Computed values

C4H16Cl4FeN2 (P21/c), at a pressure of 0.5 GPa by rVV10 → minimum optical phonon frequency ω_min at the Γ point (imaginary modes negative) 33.74 cm^-1